Simulation summary

rVV10 gives C18H12N4 in P-1, #2 (P = 1.5 GPa) (remark: doubtful) a hole conductivity effective mass (directional harmonic mean) of 0.569 m₀.
WC predicts that BaZnO2 (barium zincate) in P3121, #152 (+1% [0001] uniaxial strain) has a hole conductivity effective mass (directional harmonic mean) of 2.249 m₀.
rVV10 predicts that C5H5Cl3Ti in P21/m (at 1 GPa) (remark: doubtful) has a hole conductivity effective mass (directional harmonic mean) of 3.676 m₀.
PBEsol+D3(BJ) gives SiSe2 (silicon diselenide) in P-3m1, #164 (biaxial ε_∥ = +0.75%, (0001) plane) a hole conductivity effective mass (directional harmonic mean) of 0.368 m₀.
rVV10 predicts that Er2CCl2 in P-3m1 (remark: doubtful: the gap is so narrow that the bands may be inverted) has a hole conductivity effective mass (directional harmonic mean) of 1.004 m₀.
PBEsol+D3(BJ) predicts that O (oxygen) in C2/m, #12 (P = 3 GPa) (remark: doubtful) has a hole conductivity effective mass (directional harmonic mean) of 1.331 m₀.
GGA-PBEsol gives α-vanadium pentoxide in Pmmn, #59 (under +1.5% shear between [001] and [010]) a hole conductivity effective mass (directional harmonic mean) of 2.899 m₀, an E_strained − E_unstrained of 0.293 meV per atom and a shearing stress of 0.499 GPa.
r²SCAN predicts that orthorhombic potassium aluminate (biaxial ε_∥ = -0.8%, (001) plane) (remark: doubtful) has a hole conductivity effective mass (directional harmonic mean) of 3.562 m₀.
r²SCAN predicts that ScInN2 in P3m1, #156 (-2.4% [0001] uniaxial strain) has a hole conductivity effective mass (directional harmonic mean) of 0.620 m₀, an E_strained − E_unstrained of 0.766 meV per atom and a longitudinal stress in uniaxial tension (+) or compression (−) of -0.488 GPa.
GGA-PBEsol predicts that KAgHgS2 in C2/m, #12 (biaxial ε_∥ = +3%, (010) plane) (remark: doubtful) has a hole conductivity effective mass (directional harmonic mean) of 0.217 m₀.
GGA-PBEsol predicts that GaAl4N5 in Imm2, #44 (remark: doubtful) has a hole conductivity effective mass (directional harmonic mean) of 0.895 m₀.
WC gives RbLaSe2 in R-3m, #166 a hole conductivity effective mass (directional harmonic mean) of 0.606 m₀.
r²SCAN gives Cu2Al2Se2TeS in P1 a hole conductivity effective mass (directional harmonic mean) of 0.465 m₀.
r2SCAN+D4 gives C2F3N in Cmc21 (at 3 GPa) (remark: doubtful) a hole conductivity effective mass (directional harmonic mean) of 8.972 m₀.
LDA predicts that C16H28N2O2Hg in C2 has a hole conductivity effective mass (directional harmonic mean) of 4.891 m₀.
r²SCAN predicts that Ag2Bi2ZrO4Se2 in I4/mmm, #139 (biaxial ε_∥ = -0.75%, (001) plane) has a hole conductivity effective mass (directional harmonic mean) of 0.573 m₀, a median photon energy of the optical transitions of 4.447 eV, an E_strained − E_unstrained of 1.725 meV per atom and a ⟨σ_∥⟩ (tension positive) of -2.070 GPa.